First-principles data

formula & case & method & isotropic ¹¹B hyperfine coupling a [MHz] & axial ¹¹B hyperfine coupling b (A∥ = a + 2b) [MHz] & quadrupole coupling eQVzz/h of ¹¹B [MHz] & net spin on the atom (in its Voronoi cell) [electrons] \\
\hline
cubic BN & vacant B site, charge 0, spin 3/2, about Td symmetry, nucleus: B with 4 N at 1.56 Å, 2.97 Å from the atom with the most spin, mean of 6 alike & PBEsol on HSE06 geometries & -0.31 & 0.33 & -0.04 & 0.000 \\